Calculated properties

* YbPtGe (Pnma), (010) surface plane, film thickness 4.4 Å: r²SCAN+D3(BJ)-ATM surface formation energy 1.44 J/m2
* Al2B5N5As2 (R3m), P_N (site 4 of 5), doped with 5% phosphorus: r²SCAN+rVV10 lattice constant a 2.823 Å, unit-cell edge length c 59.46 Å, average bond length at the dopant site (4 nearest neighbors) 1.855 Å, per-atom volume change ΔV/V_0 2.901 %
* Cs2Pt2NiSe4 (Fmmm): HSE06 computed smallest valence-to-conduction band gap at the same k-point 2.048 eV
* Ca2Pd6Sn (P-3m1), (0001) surface, 6.0 Å film: r²SCAN (remark: doubtful) WF 4.33 eV
* Y2Hf3Zn2 (R3m), Ga_Zn (next to 4 Hf, 4 Y and 3 Zn), 1 out of 8: GGA-PBEsol substitution energy -0.46 eV
* RuCu3Al4 (P4/mmm): r²SCAN+D3(BJ)-ATM mean density of states in a window of roughly ±0.4 eV centred on E_F 0.325 states/eV per atom
* GaAl2B2N5 (Imm2): GGA-PBEsol m_e* 0.42 m₀
* Ti13Mo13SiC25 (R3): GGA-PBEsol mean density of states in a window of roughly ±0.4 eV centred on E_F 0.123 states/eV per atom
* Zr2CoGa (P21/m), (010) surface, 5.6 Å film: HSE06 mean density of states in a window of roughly ±0.2 eV centred on E_F 0.720 states/eV per atom
* YSc2Ir3 (P4/mmm), (101) surface plane, film thickness 12.3 Å: PET-OMat-S (machine-learned potential) surface formation energy 1.85 J/m2
* Mg3YCu3 (P63/m), (0001) surface plane, film thickness 4.4 Å: r²SCAN mean density of states in a window of roughly ±0.2 eV centred on E_F 0.665 states/eV per atom
* Mg4PtSi2 (R-3m): HSE06 (remark: doubtful: it includes the strain energy of another functional's geometry) formation enthalpy -0.36 eV/atom
* HgTcF6 (C2/m): rev-vdW-DF2 mean density of states in a window of roughly ±0.4 eV centred on E_F 0.857 states/eV per atom
* hexagonal Mg3BN3, Au_B, 1 out of 6: r²SCAN lattice constant a 3.544 Å, unit-cell edge length c 16.32 Å, average bond length at the dopant site (2 nearest neighbors) 1.914 Å, per-atom volume change ΔV/V_0 2.491 %
* SrS2O6, Cl_S in a sheet, doped with 7.14% chlorine: r²SCAN computed highest occupied to lowest unoccupied eigenvalue gap 1.634 eV
* PdAl (P213), V substituting for Pd, 3.12% V: r²SCAN (remark: doubtful) mean density of states in a window of roughly ±0.4 eV centred on E_F 0.236 states/eV per atom
* CeSn (P63/mmc), (10-10) surface plane, film thickness 7.5 Å: GGA-PBEsol mean density of states in a window of roughly ±0.2 eV centred on E_F 3.779 states/eV per atom
* In9Sn2Bi (P4/mmm), C_i^{0}, 24-atom cell, chemical potentials of the pure elements: r²SCAN+D3(BJ)-ATM (remark: doubtful: the cells may differ in a second way, such as a distortion that only some of them made, so their differences needn't come from the stated change) defect formation energy 2.67 eV
* AlGaP2Te4Se4 (P1): MACE-MPA-0 (machine-learned potential) bulk modulus B 18 GPa
* Mo3Ru (Pm-3n), Cu substituting for Ru, 1 in 8: r²SCAN+SOC substitution energy 0.47 eV
* MgY3Ag4 (P4/mmm), neutral Ag vacancy, 32-atom cell: HSE06 mean density of states in a window of roughly ±0.4 eV centred on E_F 0.605 states/eV per atom
* UPS (P4/nmm), Sb_S, doped with 6.25% antimony: HSE06 total spin magnetic moment of the cell 35.09 μ_B, maximum spin magnetic moment on a single atom 2.156 μ_B
* Mg2Rh, (110) film, about 11 Å thick: GGA-PBEsol mean density of states in a window of roughly ±0.2 eV centred on E_F 0.463 states/eV per atom
* PdGeS2Se (C2/m), Te substituting for S (2-fold site), 1 in 12: DD-r²SCANH computed maximum bandgap in the neighbourhood of the Fermi energy 1.868 eV, computed highest occupied to lowest unoccupied eigenvalue gap 1.868 eV
* BaAgSbSe3 (P21/m), (010) surface, 6.3 Å film: HISS+SOC (remark: doubtful: it includes the strain energy of another functional's geometry) surface formation energy 0.47 J/m2
* rutile-type CrO2, (100) surface plane, film thickness 11.0 Å: GGA-PBEsol surface formation energy 1.14 J/m2
* ScZn3GaO6 (R3m): DD-RSH-CAM computed maximum bandgap in the neighbourhood of the Fermi energy 5.005 eV, computed highest occupied to lowest unoccupied eigenvalue gap 5.005 eV
* BaCu2S2 (Pnma), (001) surface plane, film thickness 5.1 Å: r²SCAN electron affinity χ 2.89 eV
* Se (Pm-3m): vdW-DF3-opt1 mean density of states in a window of roughly ±0.2 eV centred on E_F 0.500 states/eV per atom, mean magnitude of the group velocity on the Fermi surface 15.89 10⁵ m/s
* Y3PSe2 (P-3m1), (11-20) surface plane, film thickness 8.0 Å: HSE06 (remark: doubtful: it includes the strain energy of another functional's geometry) surface formation energy 1.18 J/m2
* InGaAl2Sb4 (P-42m), Sn_In, 1 out of 6: HSE06 (remark: doubtful) substitution energy 0.33 eV
* Mg3Cd3S4Te2 (P3m1), Se_Te (next to 1 Cd and 3 Mg), 1 out of 8: r²SCAN substitution energy -0.94 eV